First-principles data

| crystal | case | functional | remark | result |
|---|---|---|---|---|
| Si(100)-(2×1), with one OH and one H on each dimer, and every OH on the same side of the row | RuO4 adsorbed, 1.18 nm² cell | r²SCAN+rVV10 | a lower, reacted state exists; an electron probably moves on adsorption | Δμ_z of the cell on adsorption, with z along the outward normal and positive meaning positive end outward -0.70 e Å; zero-point energy (ZPE) contribution to the adsorption energy 0.01 eV; harmonic entropy change of adsorption, ΔS_ads(250 °C, 1 bar) -155 J/(mol K) |
| amorphous WO3 with 4.1 OH per nm² (a model of tungsten's native oxide), carrying the product of O-H* + Ru(acac)2(CO)2 → O-Ru(acac)(CO)2* + Hacac | H2 adsorbed, 1.46 nm² cell | r²SCAN+rVV10 | one patch of a glass that a learned potential made; the precursor's own reaction is doubtful | Δμ_z of the cell on adsorption, with z along the outward normal and positive meaning positive end outward 0.01 e Å; zero-point energy (ZPE) contribution to the adsorption energy 0.08 eV; harmonic entropy change of adsorption, ΔS_ads(250 °C, 1 bar) -87 J/(mol K) |
| clean WC(0001) (W-terminated) | MoO2Cl2 adsorbed, 0.88 nm² surface unit cell | r²SCAN+rVV10 | a bond of the adsorbed molecule is much longer than in the gas; a lower, reacted state exists; a structure isn't fully relaxed | Δμ_z of the cell on adsorption, with z along the outward normal and positive meaning positive end outward 0.11 e Å; adsorption-induced work function change -0.24 eV; zero-point energy (ZPE) contribution to the adsorption energy 0.02 eV; harmonic entropy change of adsorption, ΔS_ads(250 °C, 1 bar) -196 J/(mol K) |
| clean C54-TiSi₂(001) surface | dimethylbis(methylcyclopentadienyl)hafnium adsorbed, 1.57 nm² surface unit cell | r²SCAN+rVV10 | includes a rearrangement of the surface; the slab has a lower form | Δμ_z of the cell on adsorption, with z along the outward normal and positive meaning positive end outward 0.85 e Å; adsorption-induced work function change -0.99 eV; zero-point energy (ZPE) contribution to the adsorption energy 0.01 eV; harmonic entropy change of adsorption, ΔS_ads(250 °C, 1 bar) -199 J/(mol K) |
| α-cristobalite SiO2(101) with 4.9 NH2 per nm² | bis(cyclopentadienyl)ruthenium adsorbed, 1.63 nm² cell | r²SCAN+rVV10 | the slab has a lower form; the surface is metastable, as it has a lower form | Δμ_z of the cell on adsorption, with z along the outward normal and positive meaning positive end outward -0.05 e Å; zero-point energy (ZPE) contribution to the adsorption energy 0.04 eV; harmonic entropy change of adsorption, ΔS_ads(250 °C, 1 bar) -162 J/(mol K) |
| adsorbate-free amorphous HfO₂ | tricarbonyl(2,3-dimethylbutadiene)ruthenium adsorbed, 1.19 nm² surface unit cell | r²SCAN+rVV10 | one patch of a glass that a learned potential made | Δμ_z of the cell on adsorption, with z along the outward normal and positive meaning positive end outward 0.84 e Å; zero-point energy (ZPE) contribution to the adsorption energy 0.03 eV; harmonic entropy change of adsorption, ΔS_ads(250 °C, 1 bar) -207 J/(mol K) |
| bare CoSi₂(111) with the surface stacking sequence Si/Co/Si | RuO4 adsorbed, 1.10 nm² surface unit cell | r²SCAN+rVV10 | - | Δμ_z of the cell on adsorption, with z along the outward normal and positive meaning positive end outward -0.02 e Å; adsorption-induced work function change 0.01 eV; zero-point energy (ZPE) contribution to the adsorption energy 0.05 eV; harmonic entropy change of adsorption, ΔS_ads(250 °C, 1 bar) -186 J/(mol K) |
| Ru(0001)-(2×2)-O (0.25 ML, hcp sites) | methoxo(methyl)bis(methylcyclopentadienyl)hafnium adsorbed, 1.01 nm² surface unit cell | r²SCAN+rVV10 | crowded by its periodic images | Δμ_z of the cell on adsorption, with z along the outward normal and positive meaning positive end outward 0.93 e Å; adsorption-induced work function change -1.68 eV; zero-point energy (ZPE) contribution to the adsorption energy 0.00 eV; harmonic entropy change of adsorption, ΔS_ads(250 °C, 1 bar) -265 J/(mol K) |
| Cu2O(100) with 5.6 bridging OH per nm² (a model of copper's native oxide), carrying the product of Ru(C6H6)(chd) → C12H13Ru* + H* (by C-H scission, and then H2O leaves to the gas, taking the surface's OH with it) | H2 adsorbed, 1.43 nm² surface unit cell | r²SCAN+rVV10 | the precursor's own reaction is doubtful | Δμ_z of the cell on adsorption, with z along the outward normal and positive meaning positive end outward 0.01 e Å; zero-point energy (ZPE) contribution to the adsorption energy 0.07 eV; harmonic entropy change of adsorption, ΔS_ads(250 °C, 1 bar) -80 J/(mol K) |
| Pt (111), bare | (ethylcyclopentadienyl)(pyrrolyl)ruthenium adsorbed, 1.07 nm² surface unit cell | r²SCAN+rVV10 | a lower, reacted state exists; its electronic state is in doubt | Δμ_z of the cell on adsorption, with z along the outward normal and positive meaning positive end outward 1.12 e Å; adsorption-induced work function change -1.91 eV; zero-point energy (ZPE) contribution to the adsorption energy 0.00 eV; harmonic entropy change of adsorption, ΔS_ads(250 °C, 1 bar) -202 J/(mol K) |
| clean TiN(100) surface | H2 adsorbed on a full inhibitor layer of acetic acid (bound by AcOH → C2H3O2* + ½ H2; 5.6 per nm²), 1.78 nm² surface unit cell | r²SCAN+rVV10 | - | Δμ_z of the cell on adsorption, with z along the outward normal and positive meaning positive end outward -0.03 e Å; adsorption-induced work function change 0.03 eV; zero-point energy (ZPE) contribution to the adsorption energy 0.07 eV; harmonic entropy change of adsorption, ΔS_ads(250 °C, 1 bar) -86 J/(mol K) |
| H-terminated Si₀.₅Ge₀.₅(100)-(2×1) (one H per dimer atom) | B2H6 adsorbed, 1.22 nm² surface unit cell | r²SCAN+rVV10 | one random arrangement of the alloy | Δμ_z of the cell on adsorption, with z along the outward normal and positive meaning positive end outward 0.00 e Å; zero-point energy (ZPE) contribution to the adsorption energy 0.02 eV; harmonic entropy change of adsorption, ΔS_ads(250 °C, 1 bar) -112 J/(mol K) |
| amorphous MoO3 with 4.1 OH per nm² (a model of molybdenum's native oxide) | H2O adsorbed on a full inhibitor layer of ethanol (bound by EtOH + OH* → C2H5O* + H2O; 3.4 per nm²), 1.46 nm² cell | r²SCAN+rVV10 | one patch of a glass that a learned potential made | Δμ_z of the cell on adsorption, with z along the outward normal and positive meaning positive end outward 0.08 e Å; zero-point energy (ZPE) contribution to the adsorption energy 0.12 eV; harmonic entropy change of adsorption, ΔS_ads(250 °C, 1 bar) -148 J/(mol K) |
| bare Mo(110) | bis(cyclopentadienyl)cobalt adsorbed, 1.12 nm² cell | r²SCAN+rVV10 | crowded by its periodic images; the adsorbed molecule has a nearly broken bond | Δμ_z of the cell on adsorption, with z along the outward normal and positive meaning positive end outward 0.63 e Å; adsorption-induced work function change -1.06 eV; zero-point energy (ZPE) contribution to the adsorption energy -0.15 eV; harmonic entropy change of adsorption, ΔS_ads(250 °C, 1 bar) -233 J/(mol K) |
| a-Al₂O₃ with 7.2 F/nm² | tricarbonyl(2,3-dimethylbutadiene)ruthenium adsorbed, 1.11 nm² surface unit cell | r²SCAN+rVV10 | one patch of a glass that a learned potential made; the slab has a lower form | Δμ_z of the cell on adsorption, with z along the outward normal and positive meaning positive end outward 0.62 e Å; zero-point energy (ZPE) contribution to the adsorption energy 0.04 eV; harmonic entropy change of adsorption, ΔS_ads(250 °C, 1 bar) -204 J/(mol K) |
| AlN(0001), with NH2 on three in four of the top Al atoms and NH3 on the rest, carrying the product of N-H* + Ru(acac)3 → N-Ru(acac)2* + Hacac | H2 adsorbed, 1.00 nm² cell | r²SCAN+rVV10 | the polar slab has an unscreened field; the precursor's own reaction is doubtful | Δμ_z of the cell on adsorption, with z along the outward normal and positive meaning positive end outward 0.00 e Å; zero-point energy (ZPE) contribution to the adsorption energy 0.07 eV; harmonic entropy change of adsorption, ΔS_ads(250 °C, 1 bar) -84 J/(mol K) |
| Cl- and NH-capped β-Si₃N₄(0001) (6.0 and 6.0 sites/nm², respectively) | MoF6 adsorbed, 1.50 nm² surface unit cell | r²SCAN+rVV10 | - | Δμ_z of the cell on adsorption, with z along the outward normal and positive meaning positive end outward 0.00 e Å; zero-point energy (ZPE) contribution to the adsorption energy 0.01 eV; harmonic entropy change of adsorption, ΔS_ads(250 °C, 1 bar) -138 J/(mol K) |
| (3 OH + 1 H₂O) per 4 top Ga atoms on GaN(0001) | bis(ethylcyclopentadienyl)ruthenium adsorbed, 1.05 nm² surface unit cell | r²SCAN+rVV10 | the polar slab has an unscreened field; the slab has a lower form | Δμ_z of the cell on adsorption, with z along the outward normal and positive meaning positive end outward 0.15 e Å; zero-point energy (ZPE) contribution to the adsorption energy 0.02 eV; harmonic entropy change of adsorption, ΔS_ads(250 °C, 1 bar) -185 J/(mol K) |
| W (110), bare | H2O adsorbed on a full inhibitor layer of pyrrole (bound by pyrrole → C4H4N* + ½ H2; 4.7 per nm²), 1.48 nm² surface unit cell | r²SCAN+rVV10 | - | Δμ_z of the cell on adsorption, with z along the outward normal and positive meaning positive end outward -0.02 e Å; adsorption-induced work function change 0.02 eV; zero-point energy (ZPE) contribution to the adsorption energy 0.07 eV; harmonic entropy change of adsorption, ΔS_ads(250 °C, 1 bar) -127 J/(mol K) |
| bare Co(0001) | (1,3-cyclohexadiene)(p-cymene)ruthenium adsorbed, 1.47 nm² cell | r²SCAN+rVV10 | a lower, reacted state exists | Δμ_z of the cell on adsorption, with z along the outward normal and positive meaning positive end outward 1.25 e Å; adsorption-induced work function change -1.53 eV; zero-point energy (ZPE) contribution to the adsorption energy -0.11 eV; harmonic entropy change of adsorption, ΔS_ads(250 °C, 1 bar) -209 J/(mol K) |
| bare tetragonal W2N(001), of the β-Mo2N type | tetrakis(dimethylamido)hafnium adsorbed, 1.46 nm² cell | r²SCAN+rVV10 | the slab has a lower form | Δμ_z of the cell on adsorption, with z along the outward normal and positive meaning positive end outward 0.68 e Å; adsorption-induced work function change -0.87 eV; zero-point energy (ZPE) contribution to the adsorption energy 0.12 eV; harmonic entropy change of adsorption, ΔS_ads(250 °C, 1 bar) -321 J/(mol K) |
| amorphous TiO2 with 4.1 OH per nm², carrying the product of O-H* + MoO2Br2 → O-MoO2Br* + HBr | H2 adsorbed, 1.46 nm² cell | r²SCAN+rVV10 | one patch of a glass that a learned potential made; the precursor's own reaction is doubtful | Δμ_z of the cell on adsorption, with z along the outward normal and positive meaning positive end outward 0.00 e Å; zero-point energy (ZPE) contribution to the adsorption energy 0.05 eV; harmonic entropy change of adsorption, ΔS_ads(250 °C, 1 bar) -67 J/(mol K) |
| hydroxylated monoclinic ZrO2(-111), with 4.5 bridging OH per nm², carrying the product of Mo(PhEt)2 → Mo(PhEt)* + PhEt | H2 adsorbed, 1.33 nm² surface unit cell | r²SCAN+rVV10 | the precursor's own reaction is doubtful | Δμ_z of the cell on adsorption, with z along the outward normal and positive meaning positive end outward -0.03 e Å; zero-point energy (ZPE) contribution to the adsorption energy 0.10 eV; harmonic entropy change of adsorption, ΔS_ads(250 °C, 1 bar) -94 J/(mol K) |
| hydroxylated hexagonal La₂O₃(0001) (10.0 OH/nm²) | MoO2Cl2 adsorbed, 1.20 nm² surface unit cell | r²SCAN+rVV10 | includes a surface proton's move; the slab has a lower form; the surface has many forms, and lower ones may exist | Δμ_z of the cell on adsorption, with z along the outward normal and positive meaning positive end outward -1.08 e Å; zero-point energy (ZPE) contribution to the adsorption energy 0.09 eV; harmonic entropy change of adsorption, ΔS_ads(250 °C, 1 bar) -208 J/(mol K) |
| hydroxylated (0001) face of hexagonal wurtzite ZnO with OH in bridging positions at 5.6 groups per nm² | bis(ethylcyclopentadienyl)ruthenium adsorbed, 1.08 nm² surface unit cell | r²SCAN+rVV10 | the polar slab has an unscreened field | Δμ_z of the cell on adsorption, with z along the outward normal and positive meaning positive end outward 0.00 e Å; zero-point energy (ZPE) contribution to the adsorption energy 0.01 eV; harmonic entropy change of adsorption, ΔS_ads(250 °C, 1 bar) -187 J/(mol K) |
| amorphous Ta₂O₅ (4.7 OH per nm²) that has undergone O-H* + MoOF₄ → O-MoOF₃* + HF | H2 adsorbed, 1.27 nm² surface unit cell | r²SCAN+rVV10 | one patch of a glass that a learned potential made; the precursor's own reaction is doubtful; the slab has a lower form | Δμ_z of the cell on adsorption, with z along the outward normal and positive meaning positive end outward -0.01 e Å; zero-point energy (ZPE) contribution to the adsorption energy 0.04 eV; harmonic entropy change of adsorption, ΔS_ads(250 °C, 1 bar) -60 J/(mol K) |
| wurtzite CoO(0001) with 5.7 bridging OH per nm² (a model of cobalt's native oxide) | MoO2Br2 adsorbed, 1.40 nm² cell | r²SCAN+rVV10 | includes a rearrangement of the surface | Δμ_z of the cell on adsorption, with z along the outward normal and positive meaning positive end outward -0.24 e Å; zero-point energy (ZPE) contribution to the adsorption energy 0.03 eV |
| Cu (111), bare | (1,3-cyclohexadiene)(methylcyclopentadienyl)iridium adsorbed, 0.88 nm² surface unit cell | r²SCAN+rVV10 | - | Δμ_z of the cell on adsorption, with z along the outward normal and positive meaning positive end outward 0.46 e Å; adsorption-induced work function change -0.93 eV; zero-point energy (ZPE) contribution to the adsorption energy -0.02 eV; harmonic entropy change of adsorption, ΔS_ads(250 °C, 1 bar) -179 J/(mol K) |
| clean TiC(100) surface | tetrakis(dimethylamido)hafnium adsorbed, 1.21 nm² surface unit cell | r²SCAN+rVV10 | - | Δμ_z of the cell on adsorption, with z along the outward normal and positive meaning positive end outward 0.56 e Å; adsorption-induced work function change -0.81 eV; zero-point energy (ZPE) contribution to the adsorption energy 0.15 eV; harmonic entropy change of adsorption, ΔS_ads(250 °C, 1 bar) -304 J/(mol K) |
| bare cubic TaN(100), distorted | tricarbonyl(2,3-dimethylbutadiene)ruthenium adsorbed, 1.54 nm² cell | r²SCAN+rVV10 | includes a rearrangement of the surface; its electronic state is in doubt; the adsorbed molecule has a nearly broken bond; the ideal slab's distortion is peculiar to this cell | Δμ_z of the cell on adsorption, with z along the outward normal and positive meaning positive end outward -0.48 e Å; adsorption-induced work function change 0.46 eV; zero-point energy (ZPE) contribution to the adsorption energy -0.05 eV; harmonic entropy change of adsorption, ΔS_ads(250 °C, 1 bar) -248 J/(mol K) |
| a-Si₂N₂O with NH₂, OH and NH surface densities of 1.7, 3.4 and 3.4 nm⁻² | bis(ethylbenzene)molybdenum adsorbed, 1.18 nm² surface unit cell | r²SCAN+rVV10 | one patch of a glass that a learned potential made; the slab has a lower form | Δμ_z of the cell on adsorption, with z along the outward normal and positive meaning positive end outward 0.29 e Å; zero-point energy (ZPE) contribution to the adsorption energy 0.04 eV; harmonic entropy change of adsorption, ΔS_ads(250 °C, 1 bar) -193 J/(mol K) |
| H/4H-SiC(0001) (one H on every first-layer Si) | (cyclopentadienyl)tris(dimethylamido)hafnium adsorbed, 0.98 nm² surface unit cell | r²SCAN+rVV10 | on the hexagonally stacked one of this polytype's two terraces | Δμ_z of the cell on adsorption, with z along the outward normal and positive meaning positive end outward 0.05 e Å; zero-point energy (ZPE) contribution to the adsorption energy 0.02 eV; harmonic entropy change of adsorption, ΔS_ads(250 °C, 1 bar) -206 J/(mol K) |